First-principles data

When Cs2TlMgCl5 [Immm, #71] is calculated with r2SCAN+rVV10, the shortest Mg–Cl distance is 2.45 Å, the shortest Cs–Cl distance is 3.37 Å and the shortest Tl–Cl distance is 3.52 Å.